DFT results

Task: estimate the DFT-LDA result for neutral antisite Ti on the Al sublattice (next to 8 Al and 4 Ti) in tetragonal TiAl₂ (No. 141) (24-atom cell).
Answer: electronic density of states near the Fermi level (within about 0.4 eV) 0.583 states/eV per atom

Q: What does DFT-LDA give for hexagonal Pt₆SiGe₂ (No. 174)?
A: The electronic density of states near the Fermi level (within about 0.4 eV) is 0.219 states/eV per atom.

Q: What does DFT (PBE) give for In replacing Zn in cubic Li₂ZnGe (No. 216) (1 in 8) (remark: doubtful)?
A: The electronic density of states near the Fermi level (within about 0.4 eV) is 0.158 states/eV per atom.

Task: estimate the DFT (PBE) result for neutral antisite Sc on the Ta sublattice in hexagonal ScTaInC (No. 186) (under +0.8% of biaxial strain in the (0001) plane, 32-atom cell).
Answer: electronic density of states near the Fermi level (within about 0.4 eV) 0.357 states/eV per atom